First-principles data

[HSE06 on r²SCAN+rVV10 geometries] V- and N-doped o-ZrO₂ (Pca2₁), V on 3.12% of cation sites and N on 1.56% of anion sites, zero stress, one Zr₃₁VO₆₃N SQS supercell, best unconstrained minimum-energy path found for switching 32 f.u.: computed bandgap (at the transition state) = 3.99 eV
[HSE06 on r²SCAN+rVV10 geometries] a bilayer of SnSSe (S-Sn-Se from the bottom) on SnSe2 in AbC BaC stacking, sites lettered from the bottom, anions in capitals, strained to a common lattice (remark: not checked against measurements): computed bandgap = 1.21 eV